Simulation summary

compound  system  method  remark  highest occupied Kohn-Sham eigenvalue of the slab, measured from the vacuum level [eV]  energy of the slab's lowest empty electronic level with the vacuum level at zero [eV]
amorphous MoO₃ with 4.1 × 10¹⁴ OH/cm² (model of Mo native oxide)  inhibitor layer of bis(dimethylamino)dimethylsilane (bound by SiMe2(NMe2)2 + H* → SiC4H12N* + C2H7N), 1.46 nm² cell, 0.7 molecules per nm²  r2SCAN+rVV10  one patch of a glass that a learned potential made; this layer may not form  -5.69  -5.40
amorphous HfO₂ surface with an OH density of 6.7 nm⁻²  full inhibitor layer of butylsilane (bound by SiH3(nBu) + H* → SiC4H11* + H2), 1.19 nm² cell, 4.2 molecules per nm²  r2SCAN+rVV10  one patch of a glass that a learned potential made; this layer may not form  -5.92  -1.61
(3 OH + 1 H₂O) per 4 top Ga atoms on GaN(0001)  full inhibitor layer of aniline (bound by aniline + OH* → C6H6N* + H2O), 1.05 nm² cell, 2.9 molecules per nm²  r2SCAN+rVV10  sensitive to the site; some protons have moved; the slab has a lower form; this layer may not form  -5.92  -3.06